Computed values

- gas-phase ion-pair formation e⁻ + Hf(NH2)2(NMe2)2 → Hf(NH2)2(NMe2)⁺ + NMe2⁻ + e⁻: PBE0-D3(BJ)//ωB97X-D3(BJ) (remark: not checked against measurements) 0 K thermochemical threshold energy 9.07 eV
- gas-phase ion-pair formation e⁻ + GaMe2(NHMe) → GaMe2⁻ + NHMe⁺ (rearranged) + e⁻: PBE0-D3(BJ)//ωB97X-D3(BJ) (remark: not checked against measurements) 0 K thermochemical threshold energy 8.74 eV
- dissociative electron ionisation of an isolated PH3 molecule into PH2⁺, atomic hydrogen and 2 outgoing electrons: CCSD(T)//ωB97X-D3(BJ) (remark: not checked against measurements) 0 K thermochemical threshold energy 13.26 eV
- dissociative electron ionisation of an isolated InCl(OH) molecule giving neutral In(OH), Cl⁺ and 2 outgoing electrons: ωB97M-V//ωB97X-D3(BJ) (remark: not checked against measurements) 0 K thermochemical threshold energy 14.99 eV
- gas-phase dissociative electron attachment e⁻ + PH2(OSiMe3) → PH(OSiMe3) + H⁻: CCSD(T)//ωB97X-D3(BJ) (remark: not checked against measurements) 0 K thermochemical threshold energy 2.53 eV
- gas-phase ion-pair formation e⁻ + In(OiPr)2 → In(OiPr)⁻ + OiPr⁺ (rearranged) + e⁻: PBE0-D3(BJ)//ωB97X-D3(BJ) (remark: not checked against measurements) 0 K thermochemical threshold energy 6.59 eV
- the gas-phase ion-pair formation e⁻ + CoF2Cl → CoF2⁺ + Cl⁻ + e⁻: B2GP-PLYP-D3(BJ)//ωB97X-D3(BJ) (remark: not checked against measurements) 0 K thermochemical threshold energy 9.54 eV
- dissociative electron ionisation of an isolated BrF3 molecule into BrF2⁺, atomic fluorine and 2 outgoing electrons: B2GP-PLYP-D3(BJ)//ωB97X-D3(BJ) (remark: not checked against measurements) 0 K thermochemical threshold energy 12.83 eV
- gas-phase dissociative electron attachment e⁻ + AlCpH2 → AlH2⁻ + Cp: ωB97M-V//ωB97X-D3(BJ) (remark: not checked against measurements) 0 K thermochemical threshold energy 2.39 eV
- H⁻ formation from gaseous GeH2(AsH3) by electron-induced ion-pair dissociation, leaving GeH(AsH3)⁺: ωB97M-V//ωB97X-D3(BJ) (remark: not checked against measurements) 0 K thermochemical threshold energy 8.83 eV
- the gas-phase dissociative ionization e⁻ + NbOBr3 → NbOBr2⁺ + Br + 2 e⁻: PBE0-D3(BJ)//ωB97X-D3(BJ) (remark: not checked against measurements) 0 K thermochemical threshold energy 12.26 eV
- gas-phase dissociative electron attachment e⁻ + GaH2(SMe) → GaH2⁻ + SMe: CCSD(T)//ωB97X-D3(BJ) (remark: not checked against measurements) 0 K thermochemical threshold energy 2.39 eV